First-principles data

We ran RPBE ΔSCF on r2SCAN+rVV10 geometries on a surface Ir atom (bonded to 9 Ir, and to Ga of the adsorbate; level with the adsorbate-free surface's top heavy atom; one of 3 alike) beside reacted GaEt3 (split into C2H5Ga (on Ir) and 2 × C2H5 (on Ir)) on bare (111)-oriented iridium surface (adsorbate coverage of 0.98 per nm²) (remark: its lab check passed, but had no case like this; other products may be lower) and found that its Ir 4f7/2 binding energy (referenced to the Fermi level, calibrated to one measured line) is 60.30 eV and its Ir 4f7/2 core-level shift with respect to the substrate line is -0.51 eV.